Simulation summary

1. wurtzite-type GaN with lithium substituted on 12.5% and zirconium on 25% of the cation sites, zero stress, single Ga$_{30}$Zr$_{12}$Li$_6$N$_{48}$ SQS, homogeneous polarization switching via the nonpolar h-BN-like phase: PBEsol (remark: the same calculation in r2SCAN+rVV10 missed its lab check; real films switch at far lower fields) ideal coercive field from the steepest point of the switching energy profile, forward 12.5 MV/cm, homogeneous-switching coercive field from the path's steepest slope, backward 13.6 MV/cm
2. cubic Y2O3 (Ia-3), Sb on Y's site, on the Y site with 6 O neighbours at a mean 2.28 Å, net spin 0 μB at charge -2 and 1 μB at charge -3: HSE06 (remark: it has rearranged away from the named sites; one charge is never the lowest (negative U); one vibration describes it poorly; from an extrapolated curve; such barriers missed their lab check, and real ones can be far lower) Marcus barrier for conduction-band electron capture by the -2 charge state 0.38 eV
3. Co(CO)$_3$(NO)(ads) → Co(CO)$_2$(NO)(ads) + CO(ads) on CoSi(100) (Co/Si termination, Co precoverage 20.5 nm⁻²), slab cell with a surface area of 1.17 nm²: harmonic transition-state theory on rev-vdW-DF2 (remark: this method missed its lab check on clean surfaces' barriers; an adsorbed state may be short-lived; it may split as it lands; may be too fast, as any rise to the separated fragments isn't counted) log10 k$_f$(200 °C) in s⁻¹ 12.4, log10 k$_f$(300 °C) in s⁻¹ 12.5, log10 k$_f$(400 °C) in s⁻¹ 12.6
4. hydroxylated (001) face of anatase-phase TiO$_2$ bearing 4.7 terminal OH groups per square nanometer, C atom (in C4H13N2OTi; bonded to 3 H and N; one of 4 alike) of the adsorbed product of the step O-Ti(NMe2)3* + H2O → O-Ti(NMe2)2(OH)* + HNMe2 (earlier: Ti(NMe2)4 binds at O-H and loses NMe2 as HNMe2), adsorbed at a surface density of 0.78 × 10¹⁴ per cm²: HSE06 ΔSCF on r2SCAN+rVV10 geometries (remark: not checked against measurements; the real surface's full reconstruction is left out; the product may have lower forms) ΔBE(C 1s) referenced to C with 3 H neighbors and one N neighbor in gaseous Ti(NMe2)4, 8-atom average -0.03 eV
5. amorphous 1:4:1 indium-gallium-zinc oxide, O atom (bonded to 3 Ga; 2.71 Å from the defect) at interstitial H (charge -1; as H on metal; nearest metals Ga at 1.7 Å, Ga at 1.8 Å, Ga at 2.7 Å, Ga at 2.9 Å and Zn at 3.2 Å): r2SCAN (remark: such values missed their lab check; a learned potential made the glass; usually not the lowest form at this charge) ¹⁷O C_Q 5.74 MHz, asymmetry η$_Q$ of the quadrupole coupling tensor 0.12
6. CaF$_2$ (Fm-3m), Pb dopant on a Ca site (PbCa): G0W0@r2SCAN + r2SCAN relaxation energies (remark: spin-orbit coupling matters here, and is left out; a charge may not be stable; the host's gap may be too narrow; not converged with the cell's size; not checked against measurements) charge-state transition level (+/2+) referenced to the VBM 3.62 eV, charge-state transition level (0/+) referenced to the VBM 3.47 eV
7. bare zinc-blende ZnS(110), surface Zn atom (bonded to 3 S, and to O of the adsorbate; 0.3 Å below the adsorbate-free surface's top heavy atom) beside intact adsorbed acetic acid, adsorbed at a surface density of 0.82 × 10¹⁴ per cm²: r2SCAN ΔSCF on r2SCAN+rVV10 geometries (remark: its lab check passed, but had no case like this; its calibration, in a metal, may not carry over) E$_B$(Zn 2p3/2) (adsorbate-free surface E$_{vac}$ = 0, calibrated to one experimental line) 1027.12 eV
8. As dangling bond (backed by one As, one Ga and one In) with added Cl near the interface of Al$_2$O$_3$ on As-terminated In$_{0.5}$Ga$_{0.5}$As(001), depth 1.3 Å in In$_{0.5}$Ga$_{0.5}$As from interface 2, between its lower As-terminated (001) face and Al$_2$O$_3$: r2SCAN (remark: one site in one model; shallow levels aren't counted; a lower structure may be missing; the passivant doesn't stay bonded at the defect; the defect moves or rebonds away from this site) stable charge state across the In$_{0.5}$Ga$_{0.5}$As band gap -1 e
9. amorphous In-Ga-Zn oxide (In:Ga:Zn = 1:1:2), O atom (bonded to 1 In, 1 Ga and 1 Zn; 3.06 Å from the defect) at interstitial H (charge -1; as H on metal; nearest metals Zn at 1.7 Å, In at 2.0 Å, In at 2.8 Å, Zn at 3.1 Å and Ga at 3.4 Å): r2SCAN (remark: such values missed their lab check; a learned potential made the glass; usually not the lowest form at this charge) ¹⁷O C_Q 3.95 MHz, asymmetry η$_Q$ of the quadrupole coupling tensor 0.87
10. the aqueous equilibrium [Mn(C6H4O2)(H2O)4] ⇌ [Mn(C6H4O2)(OH)(H2O)2]⁻ + H2O + H⁺, ligand, in any protonation state: catecholate: ωB97M-V/C-PCM//B3LYP-D4 with no outer waters and a literature proton hydration energy (remark: the same calculation in ωB97M-V/SMD missed its lab check) acid ionization constant (pK_a) at 25 °C 12.7
11. amorphous ternary oxide containing indium and zinc in a mole ratio of 2 to 1, O atom (bonded to 3 In and 1 Zn; 3.21 Å from the defect) at an O vacancy holding two H (charge 0; as two H on metals; the missing O was bonded to 4 In; nearest metals In at 2.1 Å, In at 2.3 Å, In at 2.4 Å, In at 2.8 Å and Zn at 3.7 Å): r2SCAN (remark: not checked against measurements; a learned potential made the glass; with the core hole its sign may differ) O 1s binding energy shift in the initial-state approximation, relative to the O mean in the pristine film -0.21 eV, initial-state oxygen 1s core-electron binding energy minus that of the same atom without the defect -0.04 eV
12. reaction Mo(N(CH$_3$)$_2$)4* → Mo(CH$_3$NCH$_2$)(N(CH$_3$)$_2$)3* + H* on Mo(321) precovered with 6.6 CO per nm², slab cell with a surface area of 1.67 nm²: harmonic transition-state theory on r2SCAN+rVV10//rev-vdW-DF2 (remark: the same calculation in rev-vdW-DF2 missed its lab check on clean surfaces' barriers; may be too fast, as any rise to the separated fragments isn't counted) log₁₀ of the reaction probability per gas-surface collision at 300 °C, without blocking by the layer 0.0